Within DFT (r2SCAN), GdNiBi (F-43m, #216) is found to have a vibrational free energy (50 K) of 21 meV/atom, a vibrational free energy (100 K) of 15 meV/atom, a vibrational free energy (200 K) of -10 meV/atom, a vibrational free energy (298 K) of -47 meV/atom, a vibrational free energy (600 K) of -204 meV/atom and a vibrational free energy (1000 K) of -473 meV/atom.

Within DFT (r2SCAN), Ca₂TeO₅ (C2/c, #15) is found to have a vibrational free energy (50 K) of 67 meV/atom, a vibrational free energy (100 K) of 66 meV/atom, a vibrational free energy (200 K) of 57 meV/atom, a vibrational free energy (298 K) of 42 meV/atom, a vibrational free energy (600 K) of -42 meV/atom and a vibrational free energy (1000 K) of -209 meV/atom.

Within DFT (r2SCAN), K2NiF4-type Rb₂MgF₄ is found to have a vibrational free energy (50 K) of 41 meV/atom, a vibrational free energy (100 K) of 38 meV/atom, a vibrational free energy (200 K) of 22 meV/atom, a vibrational free energy (298 K) of -3 meV/atom, a vibrational free energy (600 K) of -122 meV/atom and a vibrational free energy (1000 K) of -338 meV/atom.

Within DFT (r2SCAN), Ba₃LaInO₆ (R-3c, #167) is found to have a vibrational free energy (50 K) of 41 meV/atom, a vibrational free energy (100 K) of 38 meV/atom, a vibrational free energy (200 K) of 22 meV/atom, a vibrational free energy (298 K) of -4 meV/atom, a vibrational free energy (600 K) of -123 meV/atom and a vibrational free energy (1000 K) of -340 meV/atom.

Within r2SCAN+rVV10, Ba₂LaInS₅ (Cmc2₁, #36) is found to have a vibrational free energy (50 K) of 29 meV/atom, a vibrational free energy (100 K) of 24 meV/atom, a vibrational free energy (200 K) of 3 meV/atom, a vibrational free energy (298 K) of -29 meV/atom, a vibrational free energy (600 K) of -171 meV/atom and a vibrational free energy (1000 K) of -418 meV/atom.

Na2Te (Fm-3m) was studied in r2SCAN+rVV10, where its vibrational free energy (50 K) equals 22 meV/atom, its vibrational free energy (100 K) equals 16 meV/atom, its vibrational free energy (200 K) equals -9 meV/atom, its vibrational free energy (298 K) equals -45 meV/atom, its vibrational free energy (600 K) equals -202 meV/atom and its vibrational free energy (1000 K) equals -469 meV/atom.

Ba2TeSe (R-3m) was studied in r2SCAN+rVV10, where its vibrational free energy (50 K) equals 15 meV/atom, its vibrational free energy (100 K) equals 7 meV/atom, its vibrational free energy (200 K) equals -25 meV/atom, its vibrational free energy (298 K) equals -68 meV/atom, its vibrational free energy (600 K) equals -247 meV/atom and its vibrational free energy (1000 K) equals -544 meV/atom.

Cu₂CdGeTeS₃ (Cm, #8) was studied in DFT (r2SCAN), where its vibrational free energy (50 K) equals 32 meV/atom, its vibrational free energy (100 K) equals 27 meV/atom, its vibrational free energy (200 K) equals 6 meV/atom, its vibrational free energy (298 K) equals -25 meV/atom, its vibrational free energy (600 K) equals -164 meV/atom and its vibrational free energy (1000 K) equals -407 meV/atom.